Crystal, Symmetry, System, Functional, Surface energy per unit area [J/m^2]
Hf2Nb2C3, C2/m, (201) surface, r2SCAN meta-GGA, 2.5